Computed values

| crystal | symmetry | system | theory | formation energy [eV] |
|---|---|---|---|---|
| GeSSe | - | neutral sulfur antisite on the selenium site in a sheet, pure-element reservoirs, 36-atom supercell | DFT (LDA) | -0.46 |
| NbZrHfN3 | Imm2 | neutral zirconium vacancy defect, pure-element reservoirs, 30-atom supercell | MACE-MPA-0 (machine-learned potential) | 2.45 |